First-principles data

| crystal | symmetry | case | method | remark | formation energy [eV/atom] |
|---|---|---|---|---|---|
| CoPtSi₄ | #166 | - | PBEsol | doubtful: it includes the strain energy of another functional's geometry | -0.55 |
| BAs (boron arsenide) | #187 | two-dimensional structure, 1-layer | MACE-MPA-0 (machine-learned potential) | doubtful: it includes the strain energy of another functional's geometry | 0.43 |
| CrSb2 | Pnnm | - | SevenNet-0 (machine-learned potential) | not the ground state | 0.01 |
| CdTeMoO₆ | #113 | - | r2SCAN+D3(BJ) | - | -1.71 |